La3ScGa2 intermetallic [Ibam, orthorhombic] was studied in r2SCAN, where its nearest-neighbour Sc–Ga distance equals 2.97 Å and its nearest-neighbour La–Ga distance equals 3.14 Å.

Within r²SCAN+rVV10, the lithium lead tin chloride Li2PbSnCl8 [P-1, triclinic] is found to have a nearest-neighbour Li–Cl distance of 2.34 Å, a nearest-neighbour Sn–Cl distance of 2.41 Å and a nearest-neighbour Pb–Cl distance of 2.83 Å.

Within r2SCAN, KNa2BO3 [Pmmn, orthorhombic] is found to have a nearest-neighbour B–O distance of 1.38 Å, a nearest-neighbour Na–O distance of 2.29 Å and a nearest-neighbour K–O distance of 2.80 Å.

the lithium palladium gallium oxide Li3PdGa3O8 [R-3m, rhombohedral] was studied in r2SCAN, where its nearest-neighbour Pd–O distance equals 1.99 Å, its nearest-neighbour Ga–O distance equals 2.00 Å and its nearest-neighbour Li–O distance equals 2.16 Å.

Within r2SCAN, CaMg5Cu2 intermetallic [Immm, orthorhombic] is found to have a nearest-neighbour Mg–Cu distance of 2.62 Å and a nearest-neighbour Ca–Cu distance of 3.20 Å.

the scandium iron germanide ScFeGe [I4/mmm, tetragonal] was studied in r2SCAN, where its nearest-neighbour Fe–Ge distance equals 2.56 Å and its nearest-neighbour Sc–Ge distance equals 2.74 Å.

the terbium nickel carbide Tb2Ni5C3 [P4/mbm, tetragonal] was studied in r2SCAN, where its smallest carbon–carbon separation d_min equals 1.36 Å, its nearest-neighbour Ni–C distance equals 1.84 Å and its nearest-neighbour Tb–C distance equals 2.72 Å.

Within r2SCAN, Ca3ZnAl4 intermetallic [Pmmn, orthorhombic] is found to have a nearest-neighbour Zn–Al distance of 2.58 Å and a nearest-neighbour Ca–Zn distance of 2.91 Å.